We ran DLPNO-CCSD(T)/CBS//B3LYP-D4 plus ωB97M-V/SMD solvation on Si–N bond cleavage by aqueous HF2⁻ in the silicon nitride cluster model Si(OH)3-NH2 (no extra explicit waters, [etchant] = 1 mol/L, by an associative mechanism) (remark: this method missed its lab check; with so few waters the separated reactants lie too high, so the etchant seems too reactive) and found that its ΔG of the product complex vs. separated reactants (25 °C) is -37.9 kJ/mol.